{"formula": "tetragonal SrTiO3", "sg": "I4/mcm", "case": "Co on Ti's site, charge 0, spin 1/2, about C1 symmetry", "xc": "PBEsol on HSE06 geometries", "remark": "some of the distortion may be the host's own", "total spin population on the Co atoms [electrons]": 0.73, "total spin population on the O atoms [electrons]": 0.28, "total spin population on the Sr atoms [electrons]": 0.01, "total spin population on the Ti atoms [electrons]": -0.02}